DFT results

Calculations on Sr3In2P4 (C2/c) with r2SCAN yield a net magnetic moment μ of 0.00 μB/atom.
With HSE06, we obtain for ilmenite-type ZnGeO3 (R-3) a computed energy band gap of 4.17 eV.
Calculations on orthorhombic trisodium phosphate (Pmn2₁) with an optimally tuned hybrid yield a computed energy band gap of 8.60 eV.
With r2SCAN, we obtain for tetragonal potassium germanide (I4₁/acd) a net magnetic moment μ of 0.00 μB/atom.
Calculations on monoclinic Cd₂CaSe₃ (Cc) with at 0 K, r²SCAN yield a max. clamped EO coefficient r_ij of 4.76 pm/V, a maximum clamped n³r/ε (ε along the applied field) of 6.77 pm/V and a clamped n³r along the optimal direction of 57.8 pm/V.
With r2SCAN, we obtain for La6FeSn2 (Fm-3m) a formation energy from the elements of -0.47 eV/atom.
Calculations on monoclinic TaLaN₃ (C2/m) with r2SCAN yield a B_0 of 136 GPa.
With r²SCAN+U, for one domain at 0 K, we obtain for melilite CoSr₂Ge₂O₇ an absolute value of the piezoelectric charge constant d_33 along the c axis of 0.0 pC/N.